Simulation summary

Task: estimate the hybrid DFT (HSE06) result for the Ta_i defect in ScAl7N8 (space group Cm, no. 8) (alloy with ordered site occupancies) (remark: a lower state may be missing; spin-orbit coupling matters here, and is left out; less sure for a partly filled d or f shell; the host's gap may be too narrow; this method missed its lab check).
Answer: (1+/0) CTL above the VBM 4.06 eV, (1+/0) CTL below the CBM 1.31 eV, (0/2-) CTL above the VBM 4.55 eV and (0/2-) CTL below the CBM 0.83 eV

Task: estimate the r2SCAN with HSE06 band edges result for the F_i defect in silicon carbodiimide nitride (space group Aea2, no. 41) (remark: a lower state may be missing; the guest may have taken a host atom's site; the host's gap may be too narrow).
Answer: (0/1-) CTL above the VBM 1.57 eV and (0/1-) CTL below the CBM 4.20 eV

Task: estimate the r2SCAN with HSE06 band edges result for the I_Ge defect in diamond-cubic germanium (remark: an unsure finite-size correction; spin-orbit coupling matters here, and is left out; this method missed its lab check).
Answer: (1+/0) CTL above the VBM 0.55 eV and (1+/0) CTL below the CBM 0.21 eV

Q: What does DD-RSH-CAM give for the Ta_i defect in bixbyite dysprosium oxide (remark: a lower state may be missing; spin-orbit coupling matters here, and is left out; less sure for a partly filled d or f shell; a charge may not be stable; the host's gap may be too wide; this method missed its lab check)?
A: The (4+/3+) CTL above the VBM is 3.85 eV, the (4+/3+) CTL below the CBM is 2.89 eV, the (3+/2+) CTL above the VBM is 4.06 eV and the (3+/2+) CTL below the CBM is 2.68 eV.

Q: What does G0W0@r2SCAN + r2SCAN relaxation energies give for the Ga_C defect in 4H-silicon carbide (Wyckoff 2b site, 4-fold coordinated by Si, mean neighbour distance 1.88 Å) (remark: the host's gap may be too narrow; not converged with the cell's size; not checked against measurements)?
A: The (0/1-) CTL above the VBM is 1.79 eV.
Experiment gives SiC (4H, P63mc) a defect level above the valence band of 290 meV (for Ga, shallow acceptor).

Task: estimate the DD-r2SCAN result for Si on Hf's site next to interstitial H in HfO2 (space group Pca21) (in its lowest form at each charge) (remark: not checked against measurements).
Answer: (1+/1-) CTL above the VBM 4.06 eV, pressure coefficient of the energy separation from the VBM up to the (+1/-1) level 29 meV/GPa and rate of change with pressure of EC − ET for the (+1/-1) level -17 meV/GPa

Task: estimate the DFT (r2SCAN) result for the C_i defect in α-alumina (M_tot = 1 μ_B at q = +3, M_tot = 0 μ_B at q = +2) (remark: the same atoms are lower as another defect; this method missed its lab check).
Answer: (3+/2+) CTL above the VBM 1.62 eV and (3+/2+) CTL below the CBM 5.53 eV

Task: estimate the G0W0@r2SCAN + r2SCAN relaxation energies result for the Na_Y defect in rhombohedral yttrium oxyfluoride (space group R-3m, no. 166) (remark: a charge may not be stable; the host's gap may be too narrow; the carriers probably lie mostly on the host's atoms; not converged with the cell's size; not checked against measurements).
Answer: (0/1-) CTL above the VBM 2.39 eV and (1-/2-) CTL above the VBM 1.74 eV

Q: What does DD-r2SCAN give for the Fe_Mg defect in magnesium oxide (space group Fm-3m, no. 225) (most stable geometry for each charge state) (remark: not checked against measurements)?
A: The (1+/0) CTL above the VBM is 4.20 eV, the pressure coefficient of the energy separation from the VBM up to the (+1/0) level is 10 meV/GPa and the rate of change with pressure of EC − ET for the (+1/0) level is 55 meV/GPa.

Q: What does r2SCAN+rVV10 give for Ti on an outer site of S in free-standing monolayer TiS3 (remark: depends on the cell's size; such values missed their lab check)?
A: The (0/1-) CTL above the VBM is 0.68 eV, the (0/1-) CTL below the CBM is -0.16 eV and the ε(0/-1) vs. vacuum is -4.91 eV.

Task: estimate the G0W0@r2SCAN + r2SCAN relaxation energies result for Ti on La's site in hexagonal La2O3 (space group P-3m1) (remark: less sure for a partly filled d or f shell; r2SCAN misplaces the host's 4f levels; the host's gap may be too narrow; not converged with the cell's size; not checked against measurements).
Answer: (1+/0) CTL above the VBM 4.55 eV

Q: What does DD-r2SCAN give for C_O-C_O in beta-gallium oxide (space group C2/m, no. 12) (most stable geometry for each charge state) (remark: its two charges lie on unlike sites or axes; not checked against measurements)?
A: The (1+/1-) CTL above the VBM is 3.68 eV, the pressure coefficient of the energy separation from the VBM up to the (+1/-1) level is 5 meV/GPa and the rate of change with pressure of EC − ET for the (+1/-1) level is 40 meV/GPa.

Q: What does dielectric-dependent range-separated hybrid r2SCAN give for W_Se in free-standing monolayer 2H-WSe2 (remark: such values missed their lab check)?
A: The (2+/1+) CTL above the VBM is -0.18 eV, the (2+/1+) CTL below the CBM is 2.76 eV, the ε(+2/+1) vs. vacuum is -5.95 eV, the (1+/0) CTL above the VBM is 0.96 eV, the (1+/0) CTL below the CBM is 1.61 eV and the ε(+1/0) vs. vacuum is -4.80 eV.

Task: estimate the r2SCAN+rVV10 result for substitutional In on the Sn site in a freestanding puckered SnSe monolayer (remark: one charge is never the lowest in HSE06 (negative U); such values missed their lab check).
Answer: (1+/0) CTL above the VBM 0.48 eV, (1+/0) CTL below the CBM 0.91 eV, ε(+1/0) vs. vacuum -4.17 eV, (0/1-) CTL above the VBM 0.53 eV, (0/1-) CTL below the CBM 0.86 eV and ε(0/-1) vs. vacuum -4.12 eV

Task: estimate the r2SCAN with HSE06 band edges result for the P_i defect in α-silicon nitride (space group P31c, no. 159) (remark: a lower state may be missing; the host's gap may be too narrow).
Answer: (1-/3-) CTL above the VBM 4.93 eV and (1-/3-) CTL below the CBM 1.20 eV

Q: What does r2SCAN+rVV10 + spin-orbit coupling give for Pt adatom on a freestanding 1T-phase HfS2 monolayer (remark: such values missed their lab check)?
A: The (2+/1+) CTL above the VBM is -0.35 eV, the (2+/1+) CTL below the CBM is 1.91 eV, the ε(+2/+1) vs. vacuum is -6.99 eV, the (1+/0) CTL above the VBM is 0.05 eV, the (1+/0) CTL below the CBM is 1.51 eV and the ε(+1/0) vs. vacuum is -6.59 eV.

Task: estimate the G0W0@r2SCAN + r2SCAN relaxation energies result for the Ti_Sc defect in cubic scandium oxide (space group Ia-3, no. 206) (at the 8a Wyckoff position with 6 O nearest neighbours, average distance 2.12 Å) (remark: less sure for a partly filled d or f shell; the host's gap may be too narrow; not converged with the cell's size; not checked against measurements).
Answer: (1+/0) CTL above the VBM 4.00 eV

Task: estimate the DFT (r2SCAN) result for O on P's site next to Si on Ga's site in zinc-blende GaP (space group F-43m) (in its lowest form at each charge) (remark: the pair may not be bound; not checked against measurements).
Answer: (2+/0) CTL above the VBM 0.60 eV, pressure coefficient of the energy separation from the VBM up to the (+2/0) level -44 meV/GPa and rate of change with pressure of EC − ET for the (+2/0) level 25 meV/GPa

Q: What does hybrid DFT (HSE06) give for the Cl_O defect in ferroelectric orthorhombic zirconia (substitutional site 4a, first coordination shell 3 × Zr and 1 × O, average site-to-neighbour distance 2.23 Å) (remark: the carriers may be the host's own; may be too deep; a charge may not be stable; the host's gap may be too narrow; this method missed its lab check)?
A: The (1+/0) CTL above the VBM is 4.97 eV, the (1+/0) CTL below the CBM is 0.56 eV, the (0/1-) CTL above the VBM is 4.97 eV and the (0/1-) CTL below the CBM is 0.56 eV.

Task: estimate the DFT (r2SCAN) result for nitrogen substituting for oxygen in amorphous gallium zinc oxide with Ga:Zn = 1:1 (at an O site with original Ga–O bonds of 1.92 and 1.96 Å and Zn–O bonds of 2.00 and 2.21 Å) (remark: a learned potential made the glass; not checked against measurements, and a related check on crystals missed; one site in one model).
Answer: (1+/1-) CTL above the VBM 0.14 eV

Task: estimate the hybrid DFT (HSE06) result for the N_i defect in HZO (space group P21, no. 4) (alloy with ordered site occupancies) (remark: a lower state may be missing; the host's gap may be too narrow; this method missed its lab check).
Answer: (3+/1+) CTL above the VBM 1.56 eV, (3+/1+) CTL below the CBM 4.19 eV, (1+/0) CTL above the VBM 2.25 eV, (1+/0) CTL below the CBM 3.49 eV, (0/1-) CTL above the VBM 2.89 eV and (0/1-) CTL below the CBM 2.86 eV

Q: What does DD-RSH-CAM give for the W_i defect in YAG (YAG) (space group Ia-3d, no. 230) (remark: a lower state may be missing; spin-orbit coupling matters here, and is left out; less sure for a partly filled d or f shell; the host's gap may be too wide; this method missed its lab check)?
A: The (5+/4+) CTL above the VBM is 3.16 eV, the (5+/4+) CTL below the CBM is 4.93 eV, the (4+/3+) CTL above the VBM is 4.29 eV, the (4+/3+) CTL below the CBM is 3.80 eV, the (3+/2+) CTL above the VBM is 5.68 eV and the (3+/2+) CTL below the CBM is 2.41 eV.

Q: What does DFT (r2SCAN) give for V_O-Hf_In in IGZO (space group P2/m, no. 10) (ordered cation sublattice, sites In(6 O, d̄ = 2.19 Å) and O(3 In + 1 Zn, d̄ = 2.12 Å), M = 1 μB at q = +2 and 0 μB at q = +1, metastable state for q = +2) (remark: one charge is never the lowest (negative U); the pair isn't bound at some charges; this method missed its lab check)?
A: The (2+/1+) CTL above the VBM is 1.22 eV and the (2+/1+) CTL below the CBM is 0.57 eV.

Task: estimate the r2SCAN+rVV10 result for substitutional S on the Ge site in a freestanding puckered GeS monolayer (remark: the same atoms are lower as another defect; one charge is never the lowest in HSE06 (negative U); such values missed their lab check).
Answer: (0/1-) CTL above the VBM 1.32 eV, (0/1-) CTL below the CBM 0.66 eV and ε(0/-1) vs. vacuum -4.01 eV

Task: estimate the hybrid DFT (HSE06) result for C on Ti's site in anatase TiO2 (space group I41/amd) (remark: the carriers may be the host's own; a charge may not be stable; the host's gap is unsure).
Answer: (4+/3+) CTL above the VBM 0.93 eV and (4+/3+) CTL below the CBM 2.75 eV

Q: What does r2SCAN with HSE06 band edges give for the Ti_i defect in boron nitride (space group F-43m, no. 216) (remark: a lower state may be missing; less sure for a partly filled d or f shell; an unsure finite-size correction; a charge may not be stable; the host's gap may be too narrow)?
A: The (2+/1+) CTL above the VBM is 3.16 eV and the (2+/1+) CTL below the CBM is 2.63 eV.

Q: What does hybrid DFT (HSE06) give for the Ge_Zn defect in zinc-blende ZnS (space group F-43m, no. 216) (most stable geometry for each charge state) (remark: not checked against measurements)?
A: The (2+/1+) CTL above the VBM is 1.65 eV, the pressure coefficient of the energy separation from the VBM up to the (+2/+1) level is -1 meV/GPa and the rate of change with pressure of EC − ET for the (+2/+1) level is 64 meV/GPa.

Q: What does DD-RSH-CAM give for the Si_i defect in wurtzite aluminum nitride (space group P63mc, no. 186) (remark: a lower state may be missing; the guest may have taken a host atom's site; this method missed its lab check)?
A: The (4+/2+) CTL above the VBM is 2.85 eV and the (4+/2+) CTL below the CBM is 3.54 eV.

Q: What does dielectric-dependent range-separated hybrid r2SCAN give for Se-substitutional P in freestanding ML 1T-SnSe2 (remark: the defect holds the carrier little better than the perfect sheet does; the same atoms are lower as another defect; such values missed their lab check)?
A: The (2+/1+) CTL above the VBM is 0.25 eV, the (2+/1+) CTL below the CBM is 2.11 eV and the ε(+2/+1) vs. vacuum is -6.80 eV.

Task: estimate the HISS result for Zn on Si's site in alpha-quartz SiO2 (space group P3221) (net spin 0 μB at charge 0 and 1 μB at charge -1) (remark: this method missed its lab check).
Answer: (0/1-) CTL above the VBM 2.95 eV and (0/1-) CTL below the CBM 6.02 eV

Q: What does r2SCAN+rVV10 give for Sb on S's site in free-standing monolayer 1T-SnS2 (remark: the same atoms are lower as another defect; such values missed their lab check)?
A: The (2+/1+) CTL above the VBM is 0.06 eV, the (2+/1+) CTL below the CBM is 1.90 eV, the ε(+2/+1) vs. vacuum is -7.06 eV, the (1+/0) CTL above the VBM is 0.85 eV, the (1+/0) CTL below the CBM is 1.10 eV and the ε(+1/0) vs. vacuum is -6.26 eV.

Q: What does r2SCAN with HSE06 band edges + a polaron self-interaction correction give for the H_i defect in ferroelectric lithium niobate (remark: a lower state may be missing; a charge may not be stable; the host's gap is unsure; not checked against measurements)?
A: The (1+/0) CTL above the VBM is 4.32 eV and the (1+/0) CTL below the CBM is 0.71 eV.